According to PBEsol, scandium replacing magnesium in MgSiO3 post-perovskite (Cmcm) (1 in 6) has a substitution energy E_sub of 0.56 eV.

According to PBEsol, Hg substituting for Zn (6-fold site) in TaZn2 (P63/mmc) (1 in 24) has a substitution energy E_sub of 0.92 eV.

According to PBEsol, Sr substituting for Ca in Ca2In8Sn (Cmmm) (1 in 6) has a substitution energy E_sub of 0.13 eV.

At the SevenNet-0 (machine-learned potential) level, zinc replacing palladium in MnP-type PdSi (1 in 16) (remark: doubtful: it relaxed to a cell whose proportions differ from the given one's by over 8%) shows a substitution energy E_sub of 1.48 eV.

At the LDA level, lanthanum replacing yttrium (next to 3 As and 3 Te) in Y3AsTe2 (P-3m1) (1 in 12) (remark: doubtful: it includes the strain energy of another functional's geometry) shows a substitution energy E_sub of -0.06 eV.

At the r²SCAN+rVV10 level, magnesium replacing indium (site 4 of 6) in In6PAs4Sb (P3m1) (1 in 18) shows a substitution energy E_sub of -0.14 eV.

According to PBEsol, scandium replacing copper in Ba2CuO3 (Immm) (1 in 5) (remark: doubtful: a missing or small moment may come from starting with too little spin, or none) has a substitution energy E_sub of -4.39 eV.

According to vdW-DF3-opt1, Pb substituting for Pt (next to 6 Bi) in Pt2Bi3Te (P-3) (1 in 12) (remark: doubtful: it includes the strain energy of another functional's geometry) has a substitution energy E_sub of 1.40 eV.

According to r²SCAN+D3(BJ), nitrogen replacing oxygen (site 2 of 2) in LiLa2AuO2Te2 (P-4m2) (1 in 8) has a substitution energy E_sub of 4.57 eV.

According to r²SCAN+rVV10, indium replacing magnesium in ordered Mg0.5Hg0.5O (R-3m) (1 in 13) (remark: doubtful) has a substitution energy E_sub of 2.68 eV.

According to r2SCAN, zirconium replacing titanium in Rb2Cu2TiS4 (P42/mcm) (1 in 4) has a substitution energy E_sub of 0.05 eV.

According to LDA, gallium replacing arsenic in ScPd5As (P4/mmm) (1 in 4) (remark: doubtful: it includes the strain energy of another functional's geometry) has a substitution energy E_sub of -0.41 eV.

At the mBEEF level, calcium replacing magnesium in MgNiAu6 (P4/mmm) (1 in 4) shows a substitution energy E_sub of 0.19 eV.

According to HSE06, indium replacing aluminum (12-fold site) in CoAg2Al2 (I4mm) (1 in 10) (remark: doubtful) has a substitution energy E_sub of 0.25 eV.

According to r2SCAN, Cd substituting for In in zinc-blende InSb (F-43m) (1 in 16) has a substitution energy E_sub of 0.49 eV.

According to PBEsol, potassium replacing strontium in Sr6TiO8 (Fm-3m) (1 in 12) has a substitution energy E_sub of 4.25 eV.